DFT results

InGaZnO₄ in the amorphous state, Ga atom (bonded to 4 O; 3.97 Å from the defect) at an O vacancy (charge 0; the missing O was bonded to 2 In and 1 Ga; nearest metals In at 1.9 Å, In at 1.9 Å, Ga at 3.0 Å, In at 3.1 Å and Ga at 3.5 Å)
functional: LAK on r2SCAN geometries
remark: such values missed their lab check; a learned potential made the glass; the sign means little, as η is near 1
C_Q(⁷¹Ga): -14.7 MHz